Computed values

Q: What does r2SCAN+rVV10 shifted to the HSE06 gap give for rhombohedral Ba3Sb2 (R-3c)?
A: The RI at 589 nm (polarization ⊥ c) is 3.60 and the c-axis refractive index at 589 nm is 4.57.

Q: What does r2SCAN meta-GGA give for Li5RuO6 (C2/m)?
A: The mean net atomic charge of Li from Bader analysis is 0.90 e, the mean net atomic charge of Ru from Bader analysis is 2.35 e and the mean net atomic charge of O from Bader analysis is -1.14 e.

Task: estimate the r2SCAN meta-GGA result for cubic TiCu4Zn (F-43m).
Answer: ε_1 at 633 nm -3.6 and absorptive part ε_2 of the complex permittivity for 633 nm light 24

Task: estimate the r2SCAN meta-GGA result for orthorhombic Sc6AgIn5 (Cmmm).
Answer: elastic tensor component C11 126 GPa, elastic tensor component C12 26.5 GPa, elastic tensor component C13 67.2 GPa, elastic tensor component C22 127 GPa, elastic tensor component C23 65.9 GPa and elastic tensor component C33 97.2 GPa

Task: estimate the r2SCAN meta-GGA result for monoclinic PdCuAg4 (C2/m).
Answer: elastic tensor component C46 -17.1 GPa

Q: What does r2SCAN+rVV10 give for monoclinic NiRhTe4 (P2/m) (remark: metallic, and in good metals electrons carry most of the heat)?
A: The bulk-to-shear modulus ratio is 2.07, the v_l is 3.42 km s⁻¹, the shear wave velocity is 1.85 km s⁻¹, the average sound velocity is 2.07 km s⁻¹, the Θ_D is 215 K and the minimum lattice thermal conductivity is 0.48 W m⁻¹ K⁻¹.

Q: What does HSE06 hybrid DFT give for tetragonal TlNpO3 (P4/mbm)?
A: The calculated energy band gap is 2.4 eV.

Q: What does r2SCAN meta-GGA give for tetragonal Ni7SbAs2 (I4/mmm)?
A: The ε_1 at 633 nm is -5.1 and the absorptive part ε_2 of the complex permittivity for 633 nm light is 16.

Q: What does r2SCAN meta-GGA give for tetragonal SrCa2Mg (P4/mmm)?
A: The Ca–Mg nearest-neighbor distance is 3.46 Å and the Sr–Sr nearest-neighbor distance is 4.03 Å.

Q: What does r2SCAN meta-GGA give for hexagonal Ti6BP2 (P-62m)?
A: The elastic tensor component C11 is 339 GPa, the elastic tensor component C12 is 99.0 GPa, the elastic tensor component C13 is 95.6 GPa, the elastic tensor component C33 is 276 GPa and the elastic tensor component C44 is 129 GPa.

Task: estimate the r2SCAN+rVV10 shifted to the HSE06 gap result for SbCl5 (P63/mmc).
Answer: RI at 589 nm (polarization ⊥ c) 1.83 and c-axis refractive index at 589 nm 1.90

Task: estimate the r2SCAN meta-GGA result for tetragonal ZrMnAu4 (P4/mmm).
Answer: electric field gradient (EFG) V_zz at manganese nuclei -0.63 ×10²¹ V/m², Mn quadrupolar asymmetry parameter η_Q 0.00, Mn quadrupolar coupling magnitude 5.02 MHz and Mn NQR frequency ν_NQR (highest line) 1.51 MHz

Q: What does r2SCAN+rVV10 give for tetragonal NbF4 (I4/mmm)?
A: The T_N is 131 K, the magnetic transition temperature from mean-field theory (MFT) is 350 K, the paramagnetic Curie–Weiss temperature is -400 K, the magnon bandwidth is 186 meV and the maximum spin wave speed c_max is 75 km s⁻¹.

Task: estimate the r2SCAN+rVV10 result for CuAlAt4 (I-4).
Answer: electric field gradient (EFG) V_zz at copper nuclei -0.31 ×10²¹ V/m², Cu quadrupolar asymmetry parameter η_Q 0.00, Cu quadrupolar coupling magnitude 1.63 MHz, Cu NQR frequency ν_NQR (highest line) 0.816 MHz, electric field gradient (EFG) V_zz at aluminum nuclei 0.21 ×10²¹ V/m² and Al quadrupolar asymmetry parameter η_Q 0.00

Q: What does r2SCAN+rVV10 give for monoclinic Bi2MnSe4 (C2/m)?
A: The number of electrons in occupied 6s states per Bi atom is 2.0, the band center ε_6s − E_VBM of occupied Bi states is -10.75 eV, the number of electrons in occupied 6p states per Bi atom is 2.3, the number of electrons in occupied 3d states per Mn atom is 5.3, the band center ε_3d − E_VBM of occupied Mn states is -3.11 eV and the number of electrons in occupied 4p states per Se atom is 4.7.

Q: What does r2SCAN meta-GGA give for orthorhombic ScHf2Pd4Ge4 (Immm)?
A: The ε_2 at 0.5 eV excluding the intraband (Drude) term is 37, the ε_2 at 0.75 eV excluding the intraband (Drude) term is 22, the ε_2 at 1 eV excluding the intraband (Drude) term is 19, the ε_2 at 1.25 eV excluding the intraband (Drude) term is 21, the ε_2 at 1.5 eV excluding the intraband (Drude) term is 22 and the ε_2 at 2 eV excluding the intraband (Drude) term is 20.

Q: What does r2SCAN shifted to the HSE06 gap give for triclinic Na2Cd3(P2O7)2 (P-1)?
A: The photon energy at which the direct absorption coefficient reaches 1 μm⁻¹ is 6.14 eV, the calculated absorption onset relative to the band gap is 1.01 eV, the photon energy at which the direct absorption coefficient reaches 10 μm⁻¹ is 6.95 eV, the absorption coefficient at 589 nm from direct transitions is 0.00 per μm and the theoretical maximum power conversion efficiency of a 0.5 μm thick solar cell from direct absorption is 0.0 %.

Task: estimate the r2SCAN+rVV10 result for monoclinic Y4Te5Se (C2/m).
Answer: lightness (L*) 68, CIELAB a* (+ red, − green) -2, CIE b* 2 and chroma C* 3

Task: estimate the r2SCAN meta-GGA result for monoclinic BiBSe3O9 (P2_1/c).
Answer: number of electrons in occupied 4p states per Se atom 2.1, band center ε_4p − E_VBM of occupied Se states -5.00 eV, number of electrons in occupied 2p states per O atom 4.8 and band center ε_2p − E_VBM of occupied O states -3.06 eV

Q: What does r2SCAN+SOC give for tetragonal ZrMnNi6 (P4/mmm)?
A: The spin contribution to the magnetization is 0.70 T.

Task: estimate the r2SCAN meta-GGA result for tetragonal HfZr9In2 (P4/mmm).
Answer: electronic DOS at the Fermi energy 0.86 per eV per atom

Q: What does r2SCAN meta-GGA give for Ag2MnCr2Se6 (C2/m)?
A: The elastic tensor component C46 is 1.2 GPa.

Task: estimate the r2SCAN meta-GGA result for trigonal U2PH2S (P-3m1).
Answer: reflectivity at 450 nm 36 %, reflectivity at 550 nm 31 %, reflectivity at 633 nm 24 % and reflectivity at 650 nm 25 %

Q: What does r2SCAN+rVV10 give for NiC6N2H4Br2 (Pmc21)?
A: The electric field gradient (EFG) V_zz at nickel nuclei is -5.88 ×10²¹ V/m², the Ni quadrupolar asymmetry parameter η_Q is 0.04, the Ni quadrupolar coupling magnitude is 23.0 MHz and the Ni NQR frequency ν_NQR (highest line) is 11.5 MHz.